Simulation summary

HSE06 (partly with r²SCAN force constants) + T-matrix and Boltzmann transport gives Ta<sub>C</sub> in 3C-silicon carbide in #216 (+3 charge state, Ta relaxes to an interstitial-like position next to the vacated site, phonon scattering by free carriers not included) (remark: the same calculation in r2SCAN missed its lab check on dopants that give free carriers; the defect's scattering is probably a little low; may not be converged in the phonon mesh; rough, as it's largely extrapolated to long waves) a κ<sub>ph</sub> (T = 300 K, n<sub>def</sub> = 1 × 10²¹ cm⁻³) of 33.6 W/(m K).